First-principles data

HSE06 run on As₃Ir₄SbTe₄ [P1] finished: V/N = 20.2 Å³ per atom
r2SCAN run on ordered Sn₀.₂Ge₀.₄Si₀.₄ [P1] finished: enthalpy of formation = 0.08 eV/atom
AM05 run on AsCsZn [P-6m2], neutral As self-interstitial (Asᵢ), 36-site supercell finished: theoretical largest energy gap near the Fermi level = 0.592 eV, theoretical E_gap (HOMO-LUMO) = 0.000 eV
r2SCAN run on Al₂PtYZn [I4mm], (100) facet, t_film = 6.1 Å (remark: doubtful) finished: DOS within ~0.2 eV of EF = 0.660 states/eV per atom